DFT results

Calculations on HfTiO4 (hafnium titanate) (I-4m2, #119) with MS-PBEl yield a calculated band gap E_g of 2.62 eV. In experiments on HfTiO4 (orthorhombic, Pbcn), the optical gap is 3.42 eV (film, annealed, indirect allowed transition, XPS Hf:Ti 0.38:0.62, optical absorption). Calculations on Sr2YLaIr (P4/mmm) with HSE06 yield a calculated band gap E_g of 0.00 eV. With r2SCAN, we obtain for Zr2ScAl (P4mm, #99) a mean density of states in a window of roughly ±0.2 eV centred on E_F of 0.875 states/eV per atom, an average Fermi velocity of 2.902 10⁵ m/s, a Drude ħω_p (rms average over x, y and z) of 3.661 eV, an in-plane Drude plasma frequency of 4.101 eV, an intraband plasma energy for polarisation parallel to the c axis of 2.565 eV and an orientationally averaged ρλ figure of merit of 13.51 10⁻¹⁶ Ω m². With r2SCAN, we obtain for Ag3ScAs2O8 (C2/m, #12) a unit cell dimension a of 9.065 angstrom, a lattice parameter b of 5.735 angstrom, a unit-cell parameter c of 7.209 angstrom, a density of 5.743 g cm⁻³, a mean nearest-neighbour (NN) spacing of 1.837 angstrom and a conventional-cell β of 94.27 °. Calculations on Ni2Ti (Fd-3m, #227) with HSE06 yield an average volume per atom of 12.2 Å³ per atom. Calculations on Mg7CaSe8 (F-43m, #216) with PBEsol yield a static dielectric constant ε_0 of 7.2. Calculations on Ga5P4Sb (I-4m2, #119) with N12 yield a calculated band gap E_g of 0.91 eV. With HSE06, we obtain for Sc4O (Pm-3m) (remark: doubtful: it includes the strain energy of another functional's geometry) a heat of formation of -1.11 eV per atom. With r²SCAN0, we obtain for NaAg2AlF6 (R-3) a calculated lowest direct band-gap energy E_dir of 5.869 eV. Calculations on Zn2HgMgTe4 (P3m1, #156) with r2SCAN yield a calculated band gap E_g of 0.91 eV. Calculations on Zn2Cd6Se5Te3 (P3m1, #156) with HSE06 yield a calculated band gap E_g of 0.89 eV. With r²SCAN+rVV10, we obtain for AlCoRu (Cmcm, #63) an average volume per atom of 12.8 Å³ per atom.